1. uncharged aqueous species [Nb(O2)2(OH)(H2O)3], dodecahedral, singlet, ligand bound by 4 O; ligand, in any protonation state: peroxide: B3LYP-D4/C-PCM with 12 explicit outer waters mean Nb–O_ligand bond distance 1.995 Å, average Nb–O(hydroxide) bond length 2.007 Å, mean Nb–O(water) bond distance 2.218 Å, number of hydrogen bonds donated to outer-sphere water molecules 7, number of hydrogen bonds donated to the solute by outer-shell water molecules 4